{"formula": "Au₄Ag₂La", "sg": "I4/mmm", "xc": "r2SCAN", "bulk modulus [GPa]": 107}